AsGa5Sb4 [I-4m2, tetragonal] by DFT-r2SCAN → formation enthalpy -0.25 eV atom⁻¹
Mn-In-Sn compound Mn2InSn [P4/mmm, tetragonal] by DFT-HSE06 (remark: not the ground state; doubtful) → formation enthalpy 0.02 eV atom⁻¹